Computed values

A Bi_Sn center in AuSn2 (C2/c) (1 in 16) was studied in rev-vdW-DF2 (remark: doubtful: it includes the strain energy of another functional's geometry), where its substitution energy equals 0.24 eV.
Y4Au6SiGe (Fmm2) was studied in PBEsol, where its energy of formation equals -0.85 eV/atom.
Within PBEsol, V8AlGe2 (C2/m) is found to have a density of states within about 0.4 eV of the Fermi level of 0.850 states/eV per atom, a shear modulus (Hill average) of 82.99 GPa, a Young's modulus (Hill average) of 216.8 GPa, a Poisson's ratio (Hill average) of 0.306, a longitudinal speed of sound in a polycrystal of 6.722 km/s and a transverse speed of sound in a polycrystal of 3.554 km/s.
Within PBEsol+DMFT, a (11-20) thin film of Mn3N (about 8 Å thick, with Ni for the outermost Mn) is found to have a largest lasting moment of a d shell in the paramagnet of 1.181 μB, a largest instantaneous moment of a d shell of 2.422 μB and a mass enhancement of the quasiparticles of 1.802.
Within HISS+SOC, the Pb4SnS5 (110) surface (C2/m) (7.8 Å film) is found to have an electron affinity of 3.65 eV.
Within PBEsol, Zr2TeSe (Pmc2_1) (remark: doubtful: the cell and its end members may not have kept one structure) is found to have an energy of mixing from ZrTe and ZrSe in the Pnma structure of 71.12 meV/atom.
A neutral Vac_Al center (site 2 of 4) in In3Al4P4Sb3 (R3m) (42-atom cell, from the pure elements) was studied in PET-OMat-S (machine-learned potential), where its defect formation energy equals 0.50 eV.
Ir3Cu2 (R-3m) was studied in r2SCAN+SOC, where its computed band gap equals 0.00 eV.